PET-OMAD-S (machine-learned potential) gives ZrTiO₄ (Cm) (+0.8% axial strain in the [010] direction) a ΔE vs. the undeformed cell of 0.465 meV atom⁻¹ and a σ (uniaxial, tension positive) of 1.395 GPa.
DFT-PBE predicts that CdMgSSe (P3m1) ((0001) biaxial strain, ε = +1.5%) has a ΔE vs. the undeformed cell of 2.767 meV atom⁻¹ and an average in-plane normal stress (+ tensile, − compressive) of 1.207 GPa.
DFT (r2SCAN) gives CuAlTi2O6 (R3) (-3% uniaxial strain along [1-100], other dimensions held) a ΔE vs. the undeformed cell of 10.54 meV atom⁻¹ and a σ (uniaxial, tension positive) of -11.77 GPa.
DFT-PBEsol gives Sn₂Ge₃SiN₈ (C2/m) (+0.8% axial strain in the [100] direction) a ΔE vs. the undeformed cell of 0.789 meV atom⁻¹ and a σ (uniaxial, tension positive) of 3.116 GPa.